First-principles data

* cubic NaRhF6 (001) surface [Fm-3m], film 12.5 angstroms in thickness: HSE06 net magnetic moment μ 0.25 μB/atom
* wurtzite ZnSe [P63mc], Bi incorporated on the Se sublattice (Bi(Se)), substituted fraction x = 1/18: LDA (remark: doubtful) total spin moment per cell 0.458 Bohr magnetons, largest on-site spin moment 0.171 Bohr magnetons
* Y5Rh2Pt [Fmmm], neutral Pt-on-Rh antisite, 32-atom cell, from the pure elements: PBEsol formation energy E_f -0.79 eV
* monoclinic Ti5Pt3Ni2Ge5 [C2], neutral vacant Ti site (Va(Ti)) (site 2 of 3), 30 atoms per supercell: r²SCAN avg. 1NN radial relaxation around the defect (+ outward, − inward) -0.021 angstrom, largest atomic shift in the host crystal 0.114 angstrom